Task: estimate the HSE06 hybrid DFT result for the (010) face of Ba₄Cl₄Si (C2/m) (9.3 Å film).
Answer: average nearest-neighbor distance ⟨d_NN⟩ 3.068 Å, film thickness t from the outermost nuclear positions 7.180 Å and minimum interatomic distance 3.019 Å

Q: What does r2SCAN meta-GGA give for the (100) surface of Hf2In5 (P4/mbm) (5.1 Å film)?
A: The average nearest-neighbor distance ⟨d_NN⟩ is 3.036 Å, the film thickness t from the outermost nuclear positions is 5.394 Å and the minimum interatomic distance is 3.006 Å.

Q: What does HSE06 hybrid DFT give for the (110) face of CaSe₄Y₂ (Imma) (11.6 Å film)?
A: The average nearest-neighbor distance ⟨d_NN⟩ is 2.819 Å, the film thickness t from the outermost nuclear positions is 10.06 Å and the minimum interatomic distance is 2.761 Å.

Q: What does r2SCAN meta-GGA give for the (010) surface of Zr2Co2Al (Immm) (7.8 Å film)?
A: The average nearest-neighbor distance ⟨d_NN⟩ is 2.407 Å, the film thickness t from the outermost nuclear positions is 6.993 Å and the minimum interatomic distance is 2.143 Å.

Task: estimate the r2SCAN meta-GGA result for the (110) face of Au₄PtSc₅ (P4/mmm) (7.1 Å film).
Answer: average nearest-neighbor distance ⟨d_NN⟩ 2.814 Å, film thickness t from the outermost nuclear positions 4.886 Å and minimum interatomic distance 2.648 Å

Task: estimate the r2SCAN meta-GGA result for the (010) face of NNi₂Sn₂Sr₂ (C2/m) (6.2 Å film).
Answer: average nearest-neighbor distance ⟨d_NN⟩ 2.220 Å, film thickness t from the outermost nuclear positions 4.357 Å and minimum interatomic distance 1.698 Å

Task: estimate the HSE06 hybrid DFT result for the (001) face of HfO₈SiSn₂ (Immm) (10.0 Å film).
Answer: average nearest-neighbor distance ⟨d_NN⟩ 1.870 Å, film thickness t from the outermost nuclear positions 9.386 Å and minimum interatomic distance 1.726 Å

Q: What does r2SCAN meta-GGA give for the (100) face of Fe₇Ir (I4/mmm) (8.0 Å film)?
A: The average nearest-neighbor distance ⟨d_NN⟩ is 2.475 Å, the film thickness t from the outermost nuclear positions is 6.196 Å and the minimum interatomic distance is 2.431 Å.

Task: estimate the GGA-PBEsol result for the (112̄0) face of CoMoNi (P3m1) (3.9 Å film).
Answer: average nearest-neighbor distance ⟨d_NN⟩ 2.356 Å, film thickness t from the outermost nuclear positions 2.437 Å and minimum interatomic distance 2.218 Å

Q: What does r2SCAN meta-GGA give for the (100) face of BaCuIr (C2/m) (5.3 Å film)?
A: The average nearest-neighbor distance ⟨d_NN⟩ is 2.669 Å, the film thickness t from the outermost nuclear positions is 3.291 Å and the minimum interatomic distance is 2.456 Å.

Q: What does HSE06 hybrid DFT give for the (112̄0) face of 3R-AlCuO₂ (5.7 Å film)?
A: The average nearest-neighbor distance ⟨d_NN⟩ is 1.803 Å, the film thickness t from the outermost nuclear positions is 4.477 Å and the minimum interatomic distance is 1.756 Å.

Task: estimate the r2SCAN meta-GGA result for the (001) surface of Sr2Pt2Al3 (C2/m) (19.4 Å film).
Answer: average nearest-neighbor distance ⟨d_NN⟩ 2.699 Å, film thickness t from the outermost nuclear positions 17.91 Å and minimum interatomic distance 2.478 Å

Q: What does r2SCAN meta-GGA give for the (101) face of MoNi₄ (I4/m) (6.0 Å film)?
A: The average nearest-neighbor distance ⟨d_NN⟩ is 2.407 Å, the film thickness t from the outermost nuclear positions is 5.099 Å and the minimum interatomic distance is 2.384 Å.

Task: estimate the GGA-PBEsol result for the (11-20) surface of PdNi3 (R-3m) (5.1 Å film).
Answer: average nearest-neighbor distance ⟨d_NN⟩ 2.395 Å, film thickness t from the outermost nuclear positions 4.165 Å and minimum interatomic distance 2.340 Å

Task: estimate the GGA-PBEsol result for the (010) face of BaGaSb₃Sn (P2₁/m) (9.0 Å film).
Answer: average nearest-neighbor distance ⟨d_NN⟩ 2.874 Å, film thickness t from the outermost nuclear positions 7.958 Å and minimum interatomic distance 2.682 Å

Task: estimate the r2SCAN meta-GGA result for the (10-10) surface of Sc4Rh2CuZn (R-3m) (3.9 Å film).
Answer: average nearest-neighbor distance ⟨d_NN⟩ 2.579 Å, film thickness t from the outermost nuclear positions 3.067 Å and minimum interatomic distance 2.371 Å

Q: What does GGA-PBEsol give for a film, in (100) orientation, of Ga₃Mg₄Pt₂ (about 14 Å thick (on the ordered crystal's own axes), with Al for the outermost Mg)?
A: The average nearest-neighbor distance ⟨d_NN⟩ is 2.623 Å, the z_max − z_min of the atomic positions is 11.78 Å and the minimum distance d_min from a substitution site to any atom in the rest of the slab is 2.621 Å.

Task: estimate the HSE06+D3 result for a free-standing 2D crystal of CaI₆Sr₂ (C2/m) (2 layers).
Answer: average nearest-neighbor distance ⟨d_NN⟩ 3.215 Å, z_max − z_min of the atomic positions 10.84 Å and average interlayer spacing 7.205 Å

Q: What does HSE06 hybrid DFT give for the (001) face of Ca₂O₄Si (C2/c) (11.9 Å film)?
A: The average nearest-neighbor distance ⟨d_NN⟩ is 1.823 Å, the film thickness t from the outermost nuclear positions is 10.90 Å and the minimum interatomic distance is 1.623 Å.

Q: What does HSE06 hybrid DFT give for the (112̄0) face of CHf₂N₄ (P3̄m1) (3.5 Å film)?
A: The average nearest-neighbor distance ⟨d_NN⟩ is 1.658 Å, the film thickness t from the outermost nuclear positions is 2.010 Å and the minimum interatomic distance is 1.229 Å.

Q: What does r2SCAN meta-GGA give for the (112̄0) face of Au₂NiSb₆ (P3̄1m) (13.6 Å film)?
A: The average nearest-neighbor distance ⟨d_NN⟩ is 2.607 Å, the film thickness t from the outermost nuclear positions is 12.51 Å and the minimum interatomic distance is 2.444 Å.

Task: estimate the r2SCAN meta-GGA result for the (101̄1) face of Ni₂SeY₂ (R3̄m) (13.4 Å film).
Answer: average nearest-neighbor distance ⟨d_NN⟩ 2.616 Å, film thickness t from the outermost nuclear positions 12.32 Å and minimum interatomic distance 2.257 Å

Q: What does r2SCAN meta-GGA give for the (110) face of CuRhTi (I4mm) (8.9 Å film)?
A: The average nearest-neighbor distance ⟨d_NN⟩ is 2.524 Å, the film thickness t from the outermost nuclear positions is 6.737 Å and the minimum interatomic distance is 2.433 Å.

Task: estimate the r2SCAN meta-GGA result for the (110) face of AuPt₅V₄ (P4/mmm) (7.6 Å film).
Answer: average nearest-neighbor distance ⟨d_NN⟩ 2.603 Å, film thickness t from the outermost nuclear positions 6.245 Å and minimum interatomic distance 2.508 Å